Formula, Space group, System, Functional, Remark, Result
InGaZnO4 with an amorphous structure, -, "O atom (bonded to 2 In and 2 Ga; 3.22 Å from the defect) at interstitial H (charge +1; as a hydroxyl; nearest metals Zn at 2.2 Å, In at 2.6 Å, Ga at 2.7 Å, In at 2.8 Å and Ga at 2.9 Å)", LAK on r²SCAN geometries, such values missed their lab check; a learned potential made the glass, quadrupole coupling C_Q of ¹⁷O 3.03 MHz
gaseous FeF2(CO)4, -, name: tetracarbonyldifluoroiron, r²SCAN-D4//ωB97X-D3(BJ), not checked against measurements; a ground state's spin is unsure, vertical ionization energy 9.32 eV; adiabatic ionization energy 9.43 eV; vertical electron affinity 1.15 eV; adiabatic electron affinity (the anion is rearranged) 2.62 eV
Mg placed in a single Ti vacancy 4.2 Å below the γ-TiAl(110) surface with Al termination, -, (hkl) based on the 4-atom cell, BEEF-vdW on rescaled rev-vdW-DF2 geometries, the same calculation in rev-vdW-DF2 missed its lab check on pure metals, "substitution energy (Mg taken from solid Mg, Ti returned to solid Ti) 0.84 eV"
α-cristobalite SiO2(101) with 4.9 Si-CH3 per nm², -, "etch step (*O)3Si(CH3) + H2O(g) → (*O)3Si(OH) + CH4(g) (H2O replacing CH3), A_cell = 1.63 nm²", HSE06-D3(BJ)//r²SCAN+rVV10 with a CCSD(T) cluster correction, r2SCAN+rVV10 missed its lab check on barriers, "activation barrier (from the adsorbed state) 2.54 eV; transition-state energy (relative to the separated reactants) 2.24 eV; reverse barrier (from the adsorbed products) 3.52 eV; overall barrier (largest rise from any state to a later one, desorption included) 2.54 eV"
neutral Ru atom interacting with a neutral Pb atom in vacuum, -, "lowest state found, E(AB) − E(A) − E(B)", scalar-relativistic r²SCAN, "not checked against measurements; lacks spin-orbit coupling, which matters here", interaction energy (1.8 Å apart) 7.702 eV; interaction energy (2 Å apart) 1.061 eV; interaction energy (2.2 Å apart) -1.615 eV; interaction energy (2.4 Å apart) -2.468 eV
a-InGaZnO (In:Ga:Zn = 1:1:4), -, "In atom (bonded to 6 O; 3.35 Å from the defect) at interstitial H (charge -1; as a hydroxyl; nearest metals Zn at 2.4 Å, Zn at 2.4 Å, Ga at 3.1 Å, In at 3.4 Å and Ga at 3.4 Å)", r2SCAN, "such values missed their lab check, which had only other elements; a learned potential made the glass; metals trap two of the electrons, and in HSE06 such forms are almost never as stable as charge +1", quadrupole coupling C_Q of ¹¹⁵In -171 MHz; field-gradient asymmetry η 0.21
aqueous cleavage of the Si-O bond of Si(OH)2-O in the ring Si(OH)2O(Si(OH)2O)3 (a cluster model of SiO2) by acid hydrolysis with H3O⁺, -, "3 extra explicit H2O, [etchant] = 1 M, associative alternative to the lowest pathway found", r²SCAN-D4/SMD//B3LYP-D4, "this method missed its lab check; probably too high, as the hydronium must stay beside the bond", Gibbs energy barrier at 25 °C (largest rise from the reactants or any minimum reached first) 76.7 kJ/mol
initially clean m-ZrO2(-111) after O → 2 Br exchange at 0.8 O sites per nm², -, 1.33 nm² slab cell, RPBE//r²SCAN+rVV10, -, shift of the vacuum level from the unmodified surface (against the potential deep in the slab) 0.46 eV
"beryllium- and titanium-codoped wurtzite GaN, with 12.5% and 12.5% of cation sites occupied, respectively", -, "fully relaxed, single Ga36Be6Ti6N48 SQS", r²SCAN+rVV10, -, density 5.562 g/cm³; effective polar phonon frequency (perpendicular to c) 552 cm-1; effective polar phonon frequency (along c) 501 cm-1
4-atom nickel nucleus on clean θ-TaN(0001) (Ta-terminated), -, no reaction with the surface, RPBE, the same calculation in r2SCAN+rVV10 missed its lab check, energy of the heaped or upright form less the flat-lying form 1.73 eV
antipolar orthorhombic Pbca ZrO2 with an antimony cation fraction of 12.5% and a compensating oxygen-vacancy concentration of 3.12% of O sites, -, "fully relaxed, single Zr28Sb4O62 SQS", HSE06 on r²SCAN+rVV10 geometries, not checked against measurements, calculated band gap (counting any defect levels) 3.07 eV
gas-phase dissociative ionization e⁻ + CuCl(SMe2) → Cu(SMe2)⁺ + Cl + 2 e⁻, -, -, PBE0-D3(BJ)//ωB97X-D3(BJ), not checked against measurements, thermochemical threshold energy at 0 K 10.55 eV
gas-phase reaction Sc(hfac)3 + H2O → Sc(OH)(hfac)2 + Hhfac, -, hfac: hexafluoroacetylacetonato, ωB97M-V//PBE0-D3(BJ), not checked against measurements, reaction enthalpy at 298 K 98.7 kJ/mol; Gibbs energy of reaction at 298 K and 1 bar 80 kJ/mol; Gibbs energy of reaction at 500 K and 1 bar 64 kJ/mol; Gibbs energy of reaction at 700 K and 1 bar 49 kJ/mol
amorphous Ga-Zn oxide (Ga:Zn = 5:1), -, "O atom (bonded to 2 Ga and 1 Zn; 2.80 Å from the defect) at an O vacancy (charge +2; the missing O was bonded to 3 Ga and 1 Zn; nearest metals Ga at 2.1 Å, Ga at 2.3 Å, Ga at 2.8 Å, Zn at 2.9 Å and Ga at 3.1 Å)", r2SCAN, "not checked against measurements; a learned potential made the glass; includes a lasting rearrangement of the glass; without the cell's charged background, about 0.2 eV higher per unit of positive charge; with the core hole its sign may differ", initial-state O 1s binding-energy shift (relative to its element's mean in the defect-free film) -0.04 eV; initial-state O 1s binding-energy shift (relative to the same atom without the defect) 0.36 eV
clean Si(100)-p(2×2) with buckled dimers, -, "C atom (in C4H13N2Si; bonded to 3 H and N; C-N 1.45 Å) of reacted SiH(NMe2)3 (split into C4H13N2Si (on Si) and C2H6N (on Si)), areal coverage of 0.85 per square nanometer", r²SCAN+rVV10, other products may be lower, shortest bond length C-H 1.09 Å; longest bond length C-H 1.10 Å; height above the adsorbate-free surface's top heavy atom 2.5 Å
the reaction PH2* → PH* + H* on Ni/Si-terminated NiSi(010) (axes b < a < c), -, -, harmonic transition-state theory on r²SCAN+rVV10//rev-vdW-DF2, the same calculation in rev-vdW-DF2 missed its lab check on barriers, "log10 of the forward rate constant in s⁻¹ (200 °C) 12.8; log10 of the forward rate constant in s⁻¹ (300 °C) 12.8; log10 of the forward rate constant in s⁻¹ (400 °C) 12.8; log10 of the backward rate constant in s⁻¹ (300 °C, per site at unit coverages) 5.5"
alpha-Al2O3, R-3c, "Si on Al's site next to a vacancy of Al, charge -1, spin 1/2, about C1 symmetry, nucleus: O with 4 Al at 1.86 to 2.01 Å, 2.5 Å from the atom with the most spin", HSE06, -, isotropic ¹⁷O hyperfine coupling a -15.7 MHz; axial ¹⁷O hyperfine coupling b (A∥ = a + 2b) -17.8 MHz; quadrupole coupling eQVzz/h of ¹⁷O -1.27 MHz; field-gradient asymmetry η 0.75; net spin on the atom (in its Voronoi cell) 0.099 electrons; net s spin on the atom (in its PAW sphere) 0.003 electrons
gas-phase reaction Mo(NtBu)2I2 → Mo(NtBu)2I + I, -, -, a collision-limit estimate on ωB97M-V//PBE0-D3(BJ), not checked against measurements, log10 of an upper bound on the high-pressure rate constant in s⁻¹ (200 °C) -11.8; log10 of an upper bound on the high-pressure rate constant in s⁻¹ (300 °C) -6.6; log10 of an upper bound on the high-pressure rate constant in s⁻¹ (400 °C) -3.0
Ti(CH3C(CH2)CH3)F3* dissociation to TiF3* and CH3C(CH2)CH3* on Al-terminated Al3Ti(110), -, -, rev-vdW-DF2, this method puts whole depositions too far uphill, reaction energy (each species adsorbed separately) 0.45 eV
"clean Si(001)-(2×1) surface, ε_xx = ε_yy = +3.0%", -, "reaction Te (adatom) + Si (top layer) → Te (top layer) + Si (adatom) (an adatom's exchange into the top layer), in-plane supercell area 2.51 nm²", RPBE//r²SCAN+rVV10, not checked against measurements; a bare dimer is flat rather than buckled in some state; its electronic state is in doubt; on this stretched face a flat dimer may be lower, activation barrier (from the start of the path) 1.41 eV; reverse barrier 1.41 eV; overall barrier (largest rise from any state to a later one) 2.08 eV
β-silicon nitride, -, "titanium in an interstitial position, most favourable atomic arrangement for each defect charge", DD-r²SCAN, not checked against measurements, "relaxation volume (charge +2, Fermi level at the valence band top) 2.9 Å³; relaxation volume (charge +2, Fermi level at the conduction band bottom) 7.4 Å³"
4H-silicon carbide, -, "osmium substitutional on silicon, k configuration on the Si sublattice, M(q = +2) = 2 μ_B, M(q = +1) = 1 μ_B", r2SCAN, such values missed their lab check, "relaxation energy (charge +2, from the geometry of charge +1) 0.23 eV; Huang Rhys factor (charge +2, from the geometry of charge +1) 2.8; effective phonon energy (charge +2, along the +2/+1 configuration coordinate) 68 meV; relaxation energy (charge +1, from the geometry of charge +2) 0.23 eV; Huang Rhys factor (charge +1, from the geometry of charge +2) 2.8; effective phonon energy (charge +1, along the +2/+1 configuration coordinate) 69 meV"
m-hafnium oxide, -, "hydrogen in an interstitial position next to a lanthanum substitutional on hafnium, M_tot = 1 μ_B at q = -1, M_tot = 0 μ_B at q = -2, metastable state at q = -1", HSE06, one charge is never the lowest (negative U); such energies were too low in their lab check, vertical emission energy if radiative (electron capture at charge -1) 1.14 eV; vertical photoionization energy (electron release from charge -2) 4.78 eV
rutile TiO2 with 1 Si for Ti in 8 formula units, -, "(110) film clamped to the lattice of RuO2, space group P1, the ideal rutile cell's axes a ≤ b", PBEsol on r²SCAN+rVV10 geometries, this method missed its lab check; for one orientation of the dopants, optical permittivity along a 7.01; optical permittivity along b 7.03; optical permittivity along c 7.84
"tetragonal (P42/nmc) phase of ZrO2 doped with Y on 6.25% of cation sites, with 1.56% of the O sites vacant for charge compensation", -, "polar-phase (111) in-plane lattice, ε_∥ = -1%, this phase in its lowest-energy epitaxial orientation, single quasirandom Zr30Y2O63 supercell", r²SCAN+rVV10, -, density 6.068 g/cm³; effective polar phonon frequency 224 cm-1
gas-phase reaction e + NHCl → NCl + H⁺ + 2e, -, -, PBE0-D3(BJ)//ωB97X-D3(BJ), not checked against measurements, thermochemical threshold energy at 0 K 16.86 eV
the reaction Ru(cymene)(chd)* → Ru(cymene)* + chd* on Ru(0001), -, "chd: 1,3-cyclohexadiene, cymene: p-cymene", r²SCAN+rVV10//rev-vdW-DF2, this method puts whole depositions too far uphill, reaction energy (each species adsorbed separately) -2.63 eV
bare Cu(111) substrate, -, "ordered monolayer of the phosphonic acid C11H23O3P (R-PO(OH)2 → RPO3H* + ½ H2, R = undec-10-enyl), coverage 5.21 molecules nm⁻², 2 per surface cell", BEEF-vdW on rev-vdW-DF2 geometries, not checked against measurements, "reaction energy per molecule (from the uncoated surface and the gas, negative if favourable) -1.30 eV; work function of the uncoated surface 4.99 eV"
N_O defect in a-In-Zn-O (In/Zn = 1/2), -, O site originally coordinated by two Zn at 1.95 and 2.03 Å and two In at 2.12 and 2.51 Å, DD-PBE0, "a learned potential made the glass; not checked against measurements, and a related check on crystals missed; one site in one model; includes a lasting rearrangement of the glass", transition level below conduction band (+1/-1) 0.78 eV; transition level above valence band (+1/-1) 2.13 eV
"monoclinic ZrO2, space group P21/c, with La on 6.25% and Ta on 6.25% of cation sites", -, "polar-phase (001) in-plane lattice, ε_∥ = 0%, this phase in its lowest-energy epitaxial orientation, single quasirandom Zr28La2Ta2O64 supercell", r2SCAN, not checked against measurements, "mean static permittivity (at fixed strain) 21.8; static permittivity normal to the film (at fixed strain, with its long axis along the film's normal and its twofold axis in the film's plane) 17.8; mean optical permittivity 4.90; lowest principal static permittivity (at fixed strain) 17.5; middle principal static permittivity (at fixed strain) 23.7; highest principal static permittivity (at fixed strain) 24.3"
TiO2 anatase, -, "(001) film clamped to the lattice of SrRuO3, space group P41212, the ideal anatase cell's axes a ≤ b", PBEsol, the same calculation in r2SCAN+rVV10 missed its lab check; r2SCAN+rVV10 missed a lab check of how strain shifts anatase's soft mode, soft-mode frequency along a 202 cm-1; soft-mode frequency along b 202 cm-1; soft-mode frequency along c 87 cm-1; soft-mode share of the ionic permittivity along a 0.48; soft-mode share of the ionic permittivity along b 0.48; soft-mode share of the ionic permittivity along c 0.72
CH3CH2CH2CH3 adsorbed on Al/Ni-terminated NiAl(110), -, -, r²SCAN+rVV10//rev-vdW-DF2, the same calculation in rev-vdW-DF2 missed its lab check on binding energies, harmonic free energy of adsorption at 10 Pa (200 °C) 0.74 eV; harmonic free energy of adsorption at 10 Pa (300 °C) 0.96 eV; harmonic free energy of adsorption at 10 Pa (400 °C) 1.18 eV